Computed values

orthorhombic Ir2NiCu2Al3 (space group Cmm2), neutral interstitial H, 32-atom supercell, elemental reference states by r²SCAN+rVV10 -> formation energy E_f 0.5 eV
monoclinic CsCuAs (space group C2/m), neutral Cu on the As site, 36-atom supercell, elemental reference states by DFT-PBEsol -> formation energy E_f 2.0 eV
orthorhombic Mg5Sc3 (space group Cmmm), neutral vacant Sc site (14-fold site), magnesium-rich, 32 atoms/cell by DFT-r2SCAN -> formation energy E_f 1.2 eV
trigonal Sr3Pd6Bi2Sb (space group P-3m1), neutral Sb on the Bi site, 36-atom supercell, elemental reference states by DFT (LDA) (remark: doubtful: it includes the strain energy of another functional's geometry) -> formation energy E_f -0.2 eV